First-principles data

Calculations on the Si supercell with 1 Si removed and 1 O and 1 H inserted (q = −1, structure 099352) with PBEsol yield a total energy change from the initial state of -0.98 eV.